At the PBEsol level, KBaI3 [Cmcm] shows a formation enthalpy of -1.83 eV/atom.
According to r2SCAN, CaYPd<sub>6</sub>Au<sub>4</sub> [No. 71] has a formation enthalpy of -0.53 eV/atom.